DFT results

compound  symmetry  method  m_e* (DOS) [m_e]  effective density of states at the conduction band edge at room temperature [cm⁻³]  splitting between the lowest and second-lowest conduction bands [eV]  hole effective mass [m_e]  hole DOS effective mass [m_e]  effective valence band density of states (300 K) [cm⁻³]
BeTlKCl4  #11  r2SCAN+rVV10  4.4  2.3e+20  0.00  1.5  2.9  1.2e+20